First-principles data

Calculations on Cr₂CoIrC in C2/m, no. 12 with MS-PBEl (remark: doubtful: it includes the strain energy of another functional's geometry) yield a ΔE_f of 0.12 eV atom⁻¹.